Calculated properties

ZrO2 (Pbcn), neutral Zr vacancy, 24-atom cell, Zr-rich / PET-OMat-S+D3(BJ) (machine-learned potential) / formation enthalpy: 17.31 eV
trigonal Ga₂PAs (No. 156), neutral Asᵢ center, pure-element reservoirs, 36-atom supercell / PBEsol / formation enthalpy: 3.30 eV
rhombohedral GeSi₄ (No. 160), neutral v_Si center (site 3 of 8), 30-atom cell, Ge-rich growth conditions / MACE-MPA-0 (machine-learned potential) / formation enthalpy: 2.17 eV
w-aluminum nitride, neutral Nᵢ center, 36-atom cell, N-rich growth conditions / RPBE (remark: doubtful: it includes the strain energy of another functional's geometry) / formation enthalpy: 4.99 eV
GaAlAs2 (P3m1), neutral Ga vacancy (site 1 of 3), 36-atom cell, from the pure elements / PET-OMat-S+D3(BJ) (machine-learned potential) / formation enthalpy: 3.23 eV
tetragonal Ta₅As₄ (No. 87), neutral v_Ta center (13-fold site), 27-atom cell, As-rich growth conditions / PET-MAD-S 1.6 (machine-learned potential) / formation enthalpy: 0.88 eV
cubic MnGa₄ (No. 229), neutral v_Mn center, 30-atom cell, Mn-rich growth conditions / SevenNet-l3i5 (machine-learned potential) / formation enthalpy: 1.67 eV
orthorhombic Li₄GeO₄ (lithium orthogermanate) (No. 63), neutral v_Li center (site 1 of 2), pure-element reservoirs, 36-atom supercell / PBEsol / formation enthalpy: 4.32 eV
hexagonal YbC₆ (No. 194), neutral Nᵢ center, 56-atom cell, C-rich growth conditions / PET-OMat-S (machine-learned potential) / formation enthalpy: -0.53 eV
trigonal Ga₅AlN₄P₂ (No. 156), neutral v_Ga center (site 2 of 5), pure-element reservoirs, 36-atom supercell / PBE / formation enthalpy: 3.82 eV
tetragonal ZrTiN₂ (No. 123), neutral v_Zr center, pure-element reservoirs, 32-atom supercell / PBEsol / formation enthalpy: 4.15 eV
indium antimonide-I, neutral v_In center, 32-atom cell, In-rich growth conditions / PET-OMat-S (machine-learned potential) / formation enthalpy: 2.15 eV
willemite-II Si3N4 (I-43d), neutral N vacancy, 28-atom cell, N-rich / PBE (remark: doubtful: it includes the strain energy of another functional's geometry) / formation enthalpy: 4.95 eV
tetragonal Zn₂SeS (No. 115), neutral v_Se center, referenced to the elemental phases, 32 atoms per supercell, biaxial ε_∥ = +2% in (001) / PBEsol / formation enthalpy: 3.61 eV
monoclinic Ge₆Si (No. 12), neutral Ge_Si center, 56-atom cell, Si-rich growth conditions / PW91 (remark: doubtful: it includes the strain energy of another functional's geometry) / formation enthalpy: -0.11 eV
FeSi-type osmium monosilicide, neutral v_Os center, 32-atom cell, Si-rich growth conditions / PBEsol / formation enthalpy: -0.12 eV
tetragonal ZnSe (zinc selenide) (No. 119), neutral v_Zn center, biaxially strained by -1% in the (001) plane, supercell of 32 atoms, selenium-rich / PBE / formation enthalpy: 1.79 eV
hexagonal NbWS₄ (No. 187), neutral W_Nb center, pure-element reservoirs, 24-atom supercell / r2SCAN (remark: doubtful: it includes the strain energy of another functional's geometry) / formation enthalpy: 0.63 eV
α-strontium disilicide, neutral v_Si center, 24-atom cell, Sr-rich growth conditions / r2SCAN / formation enthalpy: 0.47 eV
tetragonal MoCrAl (No. 107), neutral v_Cr center, pure-element reservoirs, 27-atom supercell / RPBE (remark: doubtful: it includes the strain energy of another functional's geometry) / formation enthalpy: 1.42 eV
tetragonal NaZnAs (No. 129), neutral v_As center, pure-element reservoirs, 24-atom supercell / PET-OMat-S (machine-learned potential) / formation enthalpy: 1.98 eV
GaAl4Sb5 (Cm), neutral Sb-on-Ga antisite, 50-atom cell, from the pure elements / PBEsol / formation enthalpy: 1.63 eV
monoclinic Cd₆S₃Se₂Te (No. 8), neutral v_S center (site 1 of 3), pure-element reservoirs, 36-atom supercell / LDA (remark: doubtful) / formation enthalpy: 2.78 eV
GeBiSb3Te7 (P3m1), neutral Bi interstitial, 36-atom cell, from the pure elements / rev-vdW-DF2 (remark: doubtful) / formation enthalpy: 2.37 eV